Calculated properties

With rev-vdW-DF2//r2SCAN+rVV10, we obtain for the reaction Ga(CO)* + CO(g) → Ga(CO)2* at a top Ga atom (originally bonded to 5 F) on GaF3(01-12) at its fivefold site (2.01 nm² cell) (remark: not checked against measurements; a state may be metastable) a reaction energy ΔE for taking up the ligand of 1.34 eV.
With r²SCAN, we obtain for Hf0.5Zr0.5O2:(Al,H) in the polar Pca2₁ phase, 3.12% cation-site Al and 1.56% anion-site H (stress-free, one quasi-random Zr16Hf15AlO63H cell, single domain, axis 1 the long one and 3 along the polarization as counted from fluorite) (remark: not checked against measurements) a stress-form piezoelectric constant (e33) of -1.51 C m⁻², a stress-form piezoelectric constant (e31) of -1.90 C m⁻², a stress-form piezoelectric constant (e32) of -1.65 C m⁻², a stress-form piezoelectric constant (e15) of -0.32 C m⁻² and a stress-form piezoelectric constant (e24) of 0.68 C m⁻².
Calculations on the reaction Ti(CH3)* → Ti* + CH3* on Si/Ti-terminated C54-TiSi2(131) (axes a < b < c) with harmonic transition-state theory on optB88-vdW//rev-vdW-DF2 (remark: the same calculation in rev-vdW-DF2 missed its lab check on barriers) yield a lg(k_fwd/s⁻¹) at 200 °C of 3.4, a lg(k_fwd/s⁻¹) at 300 °C of 5.0, a lg(k_fwd/s⁻¹) at 400 °C of 6.1 and a log10 of the reverse rate constant in s⁻¹ at 300 °C, per site at unit coverages of 9.7.
With r2SCAN+rVV10, we obtain for an N atom (in C8H26HfN4; bonded to H, 2 C and Hf; donating an H bond to O; one of 2 alike) of reacted Hf(NMe2)4 (turned into C8H26HfN4 (with H2 from the slab, on O)) on amorphous Ta2O5 surface at a coverage of 4.7 OH per nm² (coverage 0.79 per nm²) (remark: one small patch, and a learned potential made the glass; the surface is metastable, as it has a lower form; other products may be lower) an interatomic distance between bonded N and H atoms of 1.02 angstrom, a d_min(N–C) of 1.47 angstrom, a largest bonded N–C distance of 1.48 angstrom, an interatomic distance between bonded N and Hf atoms of 2.34 angstrom, a H···O distance of the donated hydrogen bond of 2.05 angstrom and a vertical position with respect to the top non-H surface atom prior to adsorption of 0.0 angstrom.